First-principles data

Compound & System & Method & Remark & Static dielectric constant in the c-plane, strain-clamped & κ$_{33}$ (static, fixed strain) \\
\hline
w-Zn$_{0.67}$Mg$_{0.33}$O with 8.33% Al and 4.17% compensating vacancies on the cation sublattice & stress-free, Zn$_{26}$Mg$_{16}$Al$_{4}$O$_{48}$ SQS supercell, one configuration & GGA-PBEsol & not checked against measurements & 7.87 & 9.48 \\
wurtzite AlN doped with Be on 12.5% of cation sites and charge-compensated by vacancies on 4.17% of the N sites & stress-free, Al$_{42}$Be$_{6}$N$_{46}$ SQS supercell, one configuration & r²SCAN & - & 7.71 & 9.29 \\
wurtzite Al0.67Sc0.33N with Hf on 2.08% of the cation sites and C on 2.08% of the anion sites & stress-free, one quasi-random Al31Sc16HfCN47 cell & HSE & - & 9.43 & 13.70 \\
wurtzite Al0.83Sc0.17N with In on 4.17% of the cation sites & stress-free, one quasi-random Al38Sc8In2N48 cell & GGA-PBEsol & - & 9.33 & 11.62 \\
Zn-Ti co-doped wurtzite AlN with 25% Zn and 25% Ti on the cation sites & stress-free, Al$_{24}$Zn$_{12}$Ti$_{12}$N$_{48}$ SQS supercell, one configuration & HSE & - & 10.61 & 12.97 \\
wurtzite-phase AlN & (0001) film, biaxial in-plane strain of +3% & DFT-LDA & not checked against measurements & 8.60 & 10.27 \\
wurtzite ZnO with Si on 2.08% of the cation sites and compensating vacancies on 2.08% of the cation sites & stress-free, one quasi-random Zn46SiO48 cell & r²SCAN & not checked against measurements & 9.03 & 9.97 \\
Be-Zr co-doped wurtzite AlN with 8.33% Be and 8.33% Zr on the cation sites & stress-free, Al$_{40}$Be$_{4}$Zr$_{4}$N$_{48}$ SQS supercell, one configuration & r²SCAN & - & 9.07 & 13.48 \\
wurtzite Al$_{0.67}$Sc$_{0.33}$N doped with 2.08% Lu on the cation sites & stress-free, Al$_{31}$Sc$_{16}$LuN$_{48}$ SQS supercell, one configuration & HSE & - & 9.31 & 12.87 \\
wurtzite Al$_{0.75}$Sc$_{0.25}$N doped with 2.08% Lu on the cation sites & stress-free, Al$_{35}$Sc$_{12}$LuN$_{48}$ SQS supercell, one configuration & DFT-LDA & - & 9.50 & 12.74 \\
Mg-Hf co-doped wurtzite AlN with 4.17% Mg and 4.17% Hf on the cation sites & stress-free, Al$_{44}$Mg$_{2}$Hf$_{2}$N$_{48}$ SQS supercell, one configuration & DFT-LDA & - & 8.32 & 10.18 \\
wurtzite AlN with Lu on 16.7% of the cation sites & (0001) film at 0% biaxial strain, one quasi-random Al40Lu8N48 cell & GGA-PBEsol & not checked against measurements & 9.11 & 11.38 \\
wurtzite GaN with Mg on 37.5% of the cation sites and W on 12.5% of the cation sites & stress-free, one quasi-random Ga24Mg18W6N48 cell & r²SCAN & not checked against measurements; the gap is narrow, which makes responses unsure & 11.79 & 15.43 \\
Be-Ti co-doped wurtzite AlN with 25% Be and 25% Ti on the cation sites & stress-free, Al$_{24}$Be$_{12}$Ti$_{12}$N$_{48}$ SQS supercell, one configuration & GGA-PBEsol & functionals disagree widely & 11.97 & 24.50 \\
wurtzite-structure Ga$_{0.75}$Sc$_{0.25}$N with 6.25% anion-site occupancy by oxygen and 2.08% charge-compensating metal-site vacancies & stress-free, Ga$_{35}$Sc$_{12}$N$_{45}$O$_{3}$ SQS supercell, one configuration & r²SCAN & not checked against measurements & 10.20 & 12.81 \\
AlN (wurtzite, overall cation-site occupancy: Mg 12.5%, Hf 12.5%, adjacent basal planes filled with dopants in turn) & unstrained Al$_{36}$Mg$_{6}$Hf$_{6}$N$_{48}$ supercell & GGA-PBEsol & - & 9.29 & 10.42 \\
w-AlN with 6.25% Zr and 2.08% compensating vacancies on the cation sublattice & (0001) film, +3% epitaxial strain, one Al$_{44}$Zr$_{3}$N$_{48}$ SQS supercell & DFT-LDA & not checked against measurements & 9.21 & 13.37 \\
Ca-Ge co-doped wurtzite GaN with 16.7% Ca and 16.7% Ge on the cation sites & stress-free, Ga$_{32}$Ca$_{8}$Ge$_{8}$N$_{48}$ SQS supercell, one configuration & GGA-PBEsol & not checked against measurements & 11.40 & 12.45 \\
wurtzite GaN doped with 8.33% Lu on the cation sites & (0001) film, -3% epitaxial strain, one Ga$_{44}$Lu$_{4}$N$_{48}$ SQS supercell & r²SCAN & not checked against measurements & 9.25 & 10.66 \\
wurtzite Al0.67Sc0.33N with B on 8.33% of the cation sites & stress-free, one quasi-random Al28Sc16B4N48 cell & HSE & - & 9.82 & 16.04 \\
wurtzite Al$_{0.75}$Sc$_{0.25}$N doped with 8.33% B on the cation sites & (0001) film, +2% epitaxial strain, one Al$_{32}$Sc$_{12}$B$_{4}$N$_{48}$ SQS supercell & GGA-PBEsol & not checked against measurements & 10.56 & 14.57 \\
wurtzite GaN with Zn on 4.17% of the cation sites and Hf on 4.17% of the cation sites & stress-free, one quasi-random Ga44Zn2Hf2N48 cell & r²SCAN & not checked against measurements & 9.87 & 11.11 \\
wurtzite Al0.67Sc0.33N with Zn on 2.08% of the cation sites and Si on 2.08% of the cation sites & stress-free, one quasi-random Al30Sc16SiZnN48 cell & r²SCAN & - & 9.53 & 13.16 \\
Zn-Si co-doped wurtzite Al$_{0.67}$Sc$_{0.33}$N with 8.33% Zn and 8.33% Si on the cation sites & stress-free, Al$_{24}$Sc$_{16}$Si$_{4}$Zn$_{4}$N$_{48}$ SQS supercell, one configuration & GGA-PBEsol & - & 10.46 & 14.97 \\
wurtzite AlN with Ca on 8.33% of the cation sites and Si on 8.33% of the cation sites & (0001) film at +3% biaxial strain, one quasi-random Al40Ca4Si4N48 cell & r²SCAN & not checked against measurements & 9.17 & 10.50 \\
wurtzite Al$_{0.75}$Sc$_{0.25}$N doped with 8.33% La on the cation sites & (0001) film, -3% epitaxial strain, one Al$_{32}$Sc$_{12}$La$_{4}$N$_{48}$ SQS supercell & DFT-LDA & not checked against measurements & 11.28 & 14.28 \\
Zn-Si co-doped wurtzite AlN with 16.7% Zn and 16.7% Si on the cation sites & (0001) film, +1% epitaxial strain, one Al$_{32}$Zn$_{8}$Si$_{8}$N$_{48}$ SQS supercell & r²SCAN & not checked against measurements & 8.81 & 9.88 \\
w-AlN:Sc with Sc at 16.7% of cation sites, filling adjacent (0001) cation layers successively & unstrained Al$_{40}$Sc$_{8}$N$_{48}$ supercell & r2SCAN+rVV10 & - & 8.78 & 10.03 \\
Ca-Zr co-doped wurtzite AlN with 16.7% Ca and 16.7% Zr on the cation sites & (0001) film, +3% epitaxial strain, one Al$_{32}$Ca$_{8}$Zr$_{8}$N$_{48}$ SQS supercell & r²SCAN & not checked against measurements & 10.89 & 14.36 \\
wurtzite ZnO doped with 50% Mg on the cation sites & (0001) film, -3% epitaxial strain, one Zn$_{24}$Mg$_{24}$O$_{48}$ SQS supercell & r²SCAN & not checked against measurements & 6.48 & 7.13 \\
Zn-Hf co-doped wurtzite AlN with 8.33% Zn and 8.33% Hf on the cation sites & (0001) film, +2% epitaxial strain, one Al$_{40}$Zn$_{4}$Hf$_{4}$N$_{48}$ SQS supercell & GGA-PBEsol & not checked against measurements & 9.46 & 12.94 \\
wurtzite AlN with Hf on 6.25% of the cation sites and compensating vacancies on 2.08% of the cation sites & (0001) film at -2% biaxial strain, one quasi-random Al44Hf3N48 cell & GGA-PBEsol & not checked against measurements & 8.59 & 10.29 \\